DFT results

| Formula | Case | Theory | Remark | Result |
|---|---|---|---|---|
| amorphous indium gallium oxide with an atomic In:Ga ratio of 1:5 | Ga atom (bonded to 4 O; 2.64 Å from the defect) at interstitial H (charge -1; as a hydroxyl; nearest metals Ga at 2.5 Å, Ga at 2.5 Å, Ga at 2.6 Å, Ga at 2.6 Å and Ga at 3.0 Å) | DFT (r2SCAN) | not checked against measurements; a learned potential made the glass; metals trap two of the electrons, and in HSE06 such forms are almost never as stable as charge +1; without the cell's charged background, about 0.2 eV higher per unit of positive charge; with the core hole its sign may differ | Ga 1s XPS binding energy shift (initial-state approximation) referenced to the mean of all Ga sites in the defect-free film 0.01 eV; Ga 1s binding energy shift in the initial-state approximation, relative to the same atom without the defect 0.13 eV |
| amorphous mixed oxide of indium, gallium and zinc in the atomic proportions 2:3:1 | Ga atom (bonded to 4 O; 3.06 Å from the defect) at interstitial H (charge -1; as H on metal; nearest metals Ga at 1.7 Å, Zn at 1.8 Å, Ga at 2.7 Å, Ga at 3.1 Å and In at 3.2 Å) | DFT (r2SCAN) | not checked against measurements; a learned potential made the glass; usually not the lowest form at this charge; without the cell's charged background, about 0.2 eV higher per unit of positive charge; with the core hole its sign may differ | Ga 1s XPS binding energy shift (initial-state approximation) referenced to the mean of all Ga sites in the defect-free film -0.20 eV; Ga 1s binding energy shift in the initial-state approximation, relative to the same atom without the defect 0.00 eV |
| amorphous indium gallium oxide with an atomic In:Ga ratio of 1:2 | Ga atom (bonded to 4 O; 3.30 Å from the defect) at interstitial H (charge -1; as H on metal; nearest metals Ga at 1.6 Å, In at 1.9 Å, Ga at 2.9 Å, Ga at 3.3 Å and In at 3.6 Å) | DFT (r2SCAN) | not checked against measurements; a learned potential made the glass; usually not the lowest form at this charge; without the cell's charged background, about 0.2 eV higher per unit of positive charge; with the core hole its sign may differ | Ga 1s XPS binding energy shift (initial-state approximation) referenced to the mean of all Ga sites in the defect-free film 0.00 eV; Ga 1s binding energy shift in the initial-state approximation, relative to the same atom without the defect 0.06 eV |
| Ga$_{2}$O$_{3}$ in the amorphous state | Ga atom (bonded to 5 O; 3.25 Å from the defect) at interstitial H (charge -1; as H on metal; nearest metals Ga at 1.5 Å, Ga at 2.5 Å, Ga at 2.8 Å, Ga at 3.0 Å and Ga at 3.2 Å) | DFT (r2SCAN) | not checked against measurements; a learned potential made the glass; usually not the lowest form at this charge; includes a lasting rearrangement of the glass; without the cell's charged background, about 0.2 eV higher per unit of positive charge; with the core hole its sign may differ | Ga 1s XPS binding energy shift (initial-state approximation) referenced to the mean of all Ga sites in the defect-free film 0.17 eV; Ga 1s binding energy shift in the initial-state approximation, relative to the same atom without the defect 0.09 eV |
| amorphous gallium zinc oxide with an atomic Ga:Zn ratio of 2:1 | Ga atom (bonded to 4 O; 3.67 Å from the defect) at an O vacancy with one H 2.2 Å away (charge -1; as H on metal; the missing O was bonded to 2 Ga and 1 Zn; the metals nearest to the vacant site are Ga at 1.2 Å, Zn at 1.9 Å, Ga at 2.4 Å, Ga at 2.7 Å and Zn at 3.1 Å) | DFT (r2SCAN) | not checked against measurements; a learned potential made the glass; metals trap two of the electrons; without the cell's charged background, about 0.2 eV higher per unit of positive charge; with the core hole its sign may differ | Ga 1s XPS binding energy shift (initial-state approximation) referenced to the mean of all Ga sites in the defect-free film -0.17 eV; Ga 1s binding energy shift in the initial-state approximation, relative to the same atom without the defect -0.15 eV |
| amorphous gallium zinc oxide with an atomic Ga:Zn ratio of 5:1 | Ga atom (bonded to 4 O; to 5 O without the defect; 2.43 Å from the defect) at an O vacancy (charge 0; the missing O was bonded to 2 Ga and 1 Zn; nearest metals Ga at 1.3 Å, Zn at 1.8 Å, Ga at 2.4 Å, Ga at 2.9 Å and Zn at 3.5 Å) | DFT (r2SCAN) | not checked against measurements; a learned potential made the glass; with the core hole its sign may differ | Ga 1s XPS binding energy shift (initial-state approximation) referenced to the mean of all Ga sites in the defect-free film 0.25 eV; Ga 1s binding energy shift in the initial-state approximation, relative to the same atom without the defect 0.25 eV |
| amorphous mixed oxide of indium, gallium and zinc in the atomic proportions 1:4:1 | Ga atom (with a share of the trapped electrons; neighbours O at 1.91, 1.93 and 1.94 Å; nearest metal Ga at 2.52 Å; 1.52 Å from the defect) at an O vacancy (charge 0; the missing O was bonded to 2 Ga and 1 Zn; nearest metals Ga at 1.5 Å, Ga at 1.6 Å, Zn at 2.7 Å, Ga at 3.0 Å and Ga at 3.5 Å) | DFT (r2SCAN) | not checked against measurements; a learned potential made the glass; with the core hole its sign may differ | Ga 1s XPS binding energy shift (initial-state approximation) referenced to the mean of all Ga sites in the defect-free film 0.38 eV; Ga 1s binding energy shift in the initial-state approximation, relative to the same atom without the defect 0.35 eV |
| amorphous mixed oxide of indium, gallium and zinc in the atomic proportions 4:1:1 | Ga atom (with a share of the trapped electrons; neighbours O at 1.86, 1.88 and 2.00 Å; nearest metal Zn at 2.44 Å; 4.07 Å from the defect) at interstitial H (charge -1; as a hydroxyl; nearest metals Zn at 2.4 Å, In at 2.7 Å, In at 3.1 Å, Ga at 3.1 Å and Ga at 3.2 Å) | DFT (r2SCAN) | not checked against measurements; a learned potential made the glass; it may ionize in a larger cell; metals trap two of the electrons, and in HSE06 such forms are almost never as stable as charge +1; includes a lasting rearrangement of the glass; without the cell's charged background, about 0.2 eV higher per unit of positive charge; with the core hole its sign may differ | Ga 1s XPS binding energy shift (initial-state approximation) referenced to the mean of all Ga sites in the defect-free film -0.13 eV; Ga 1s binding energy shift in the initial-state approximation, relative to the same atom without the defect -0.25 eV |
| amorphous mixed oxide of indium, gallium and zinc in the atomic proportions 5:1:6 | Ga atom (bonded to 5 O; 2.95 Å from the defect) at interstitial H (charge -1; as H on metal; nearest metals In at 1.8 Å, Ga at 2.2 Å, Zn at 2.6 Å, Zn at 2.7 Å and Ga at 2.9 Å) | DFT (r2SCAN) | not checked against measurements; a learned potential made the glass; usually not the lowest form at this charge; without the cell's charged background, about 0.2 eV higher per unit of positive charge; with the core hole its sign may differ | Ga 1s XPS binding energy shift (initial-state approximation) referenced to the mean of all Ga sites in the defect-free film -0.38 eV; Ga 1s binding energy shift in the initial-state approximation, relative to the same atom without the defect -0.05 eV |
| amorphous gallium zinc oxide with an atomic Ga:Zn ratio of 1:1 | Ga atom (bonded to 4 O; 3.76 Å from the defect) at interstitial H (charge -1; as a hydroxyl; nearest metals Zn at 2.4 Å, Zn at 2.4 Å, Zn at 2.6 Å, Zn at 2.7 Å and Zn at 3.2 Å) | DFT (r2SCAN) | not checked against measurements; a learned potential made the glass; metals trap two of the electrons; includes a lasting rearrangement of the glass; without the cell's charged background, about 0.2 eV higher per unit of positive charge; with the core hole its sign may differ | Ga 1s XPS binding energy shift (initial-state approximation) referenced to the mean of all Ga sites in the defect-free film 0.03 eV; Ga 1s binding energy shift in the initial-state approximation, relative to the same atom without the defect 0.28 eV |
| amorphous indium gallium oxide with an atomic In:Ga ratio of 2:1 | Ga atom (bonded to 4 O; to 5 O without the defect; 3.39 Å from the defect) at an O vacancy holding one H (charge -1; as H on metal; the missing O was bonded to 1 In and 2 Ga; nearest metals In at 1.5 Å, Ga at 2.1 Å, Ga at 2.1 Å, In at 3.2 Å and Ga at 3.4 Å) | DFT (r2SCAN) | not checked against measurements; a learned potential made the glass; the structure isn't a minimum in HSE06; it may ionize in a larger cell; metals trap two of the electrons, and in HSE06 such forms are almost never as stable as charge +1; without the cell's charged background, about 0.2 eV higher per unit of positive charge; with the core hole its sign may differ | Ga 1s XPS binding energy shift (initial-state approximation) referenced to the mean of all Ga sites in the defect-free film -0.26 eV; Ga 1s binding energy shift in the initial-state approximation, relative to the same atom without the defect 0.11 eV |
| amorphous mixed oxide of indium, gallium and zinc in the atomic proportions 2:1:3 | Ga atom (neighbours O at 1.81, 1.85, 1.87 and 1.88 Å; nearest metal Zn at 2.88 Å), pristine, quenched model 4 | DFT (r2SCAN) | not checked against measurements; a learned potential made the glass | Ga 1s XPS binding energy shift (initial-state approximation) referenced to the mean of all Ga sites in the defect-free film -0.20 eV |
| amorphous mixed oxide of indium, gallium and zinc in the atomic proportions 1:2:1 | Ga atom (bonded to 5 O; 3.86 Å from the defect) at an O vacancy with two H 2.2 and 4.7 Å away (charge +2; as one H on metal and a hydroxyl; the missing O was bonded to 2 In, 1 Ga and 1 Zn; the metals nearest to the vacant site are Zn at 2.0 Å, Ga at 2.1 Å, In at 2.5 Å, In at 2.9 Å and Ga at 3.2 Å) | DFT (r2SCAN) | not checked against measurements; a learned potential made the glass; without the cell's charged background, about 0.2 eV higher per unit of positive charge; with the core hole its sign may differ | Ga 1s XPS binding energy shift (initial-state approximation) referenced to the mean of all Ga sites in the defect-free film 0.16 eV; Ga 1s binding energy shift in the initial-state approximation, relative to the same atom without the defect -0.10 eV |
| amorphous indium gallium oxide with an atomic In:Ga ratio of 1:1 | Ga atom (bonded to 4 O; to 5 O without the defect; 3.01 Å from the defect) at interstitial H (charge +1; as a hydroxyl; nearest metals In at 2.5 Å, Ga at 2.7 Å, In at 2.7 Å, In at 2.8 Å and Ga at 2.9 Å) | DFT (r2SCAN) | not checked against measurements; a learned potential made the glass; without the cell's charged background, about 0.2 eV higher per unit of positive charge; with the core hole its sign may differ | Ga 1s XPS binding energy shift (initial-state approximation) referenced to the mean of all Ga sites in the defect-free film -0.16 eV; Ga 1s binding energy shift in the initial-state approximation, relative to the same atom without the defect 0.14 eV |
| amorphous mixed oxide of indium, gallium and zinc in the atomic proportions 1:1:2 | Ga atom (bonded to 4 O; 2.27 Å from the defect) at interstitial H (charge -1; as a hydroxyl; nearest metals Ga at 2.3 Å, Zn at 2.4 Å, In at 3.0 Å, Ga at 3.1 Å and In at 3.1 Å) | DFT (r2SCAN) | not checked against measurements; a learned potential made the glass; it may ionize in a larger cell; metals trap two of the electrons, and in HSE06 such forms are almost never as stable as charge +1; without the cell's charged background, about 0.2 eV higher per unit of positive charge; with the core hole its sign may differ | Ga 1s XPS binding energy shift (initial-state approximation) referenced to the mean of all Ga sites in the defect-free film 0.10 eV; Ga 1s binding energy shift in the initial-state approximation, relative to the same atom without the defect 0.15 eV |
| amorphous mixed oxide of indium, gallium and zinc in the atomic proportions 3:1:2 | Ga atom (bonded to 4 O; to 5 O without the defect; 2.18 Å from the defect) at an O vacancy with one H 2.8 Å away (charge -1; as H on metal; the missing O was bonded to 2 In, 1 Ga and 1 Zn; the metals nearest to the vacant site are In at 1.5 Å, In at 2.1 Å, Zn at 2.2 Å, Ga at 2.2 Å and Ga at 3.4 Å) | DFT (r2SCAN) | not checked against measurements; a learned potential made the glass; metals trap two of the electrons, and in HSE06 such forms are almost never as stable as charge +1; without the cell's charged background, about 0.2 eV higher per unit of positive charge; with the core hole its sign may differ | Ga 1s XPS binding energy shift (initial-state approximation) referenced to the mean of all Ga sites in the defect-free film 0.39 eV; Ga 1s binding energy shift in the initial-state approximation, relative to the same atom without the defect 0.23 eV |
| amorphous InGaZnO4 (cooled at 270 K/ps) | Ga atom (neighbours O at 1.91, 1.93, 2.05, 2.10 and 2.12 Å; H at 1.76 Å; nearest metal Ga at 2.99 Å; 1.76 Å from the defect) at an O vacancy with one H 3.6 Å away (charge -1; as H on metal; the missing O was bonded to 2 In and 1 Ga; the metals nearest to the vacant site are Zn at 1.5 Å, In at 1.9 Å, Zn at 2.1 Å, Zn at 2.6 Å and Ga at 3.0 Å) | DFT (r2SCAN) | not checked against measurements; a learned potential made the glass; metals trap two of the electrons, and in HSE06 such forms are almost never as stable as charge +1; includes a lasting rearrangement of the glass; without the cell's charged background, about 0.2 eV higher per unit of positive charge; with the core hole its sign may differ | Ga 1s XPS binding energy shift (initial-state approximation) referenced to the mean of all Ga sites in the defect-free film 0.19 eV; Ga 1s binding energy shift in the initial-state approximation, relative to the same atom without the defect -0.12 eV |